First-principles data

NaCaCu2N2 [P-4m2] / DFT (r2SCAN) (remark: the magnetic order is undecided) / net spin moment 0.17 μB/atom
Lu-In compound LuIn2 [#65] / DFT (r2SCAN) / net spin moment 0.00 μB/atom
iron aluminum germanide Fe3Al2Ge3 [#2] / DFT (r2SCAN) / net spin moment 0.00 μB/atom
BCl3 [#176] / r2SCAN+rVV10 / net spin moment 0.00 μB/atom
strontium lanthanum niobium oxide Sr2LaNbO6 [#4] / DFT (r2SCAN) / net spin moment 0.00 μB/atom
Ge3Br4Cl2 [#2] / r2SCAN+rVV10 / net spin moment 0.00 μB/atom
cesium cadmium arsenide CsCd4As3 [#123] / DFT (r2SCAN) / net spin moment 0.00 μB/atom
cesium sodium zirconium fluoride CsNaZrF6 [#216] / DFT (r2SCAN) / net spin moment 0.00 μB/atom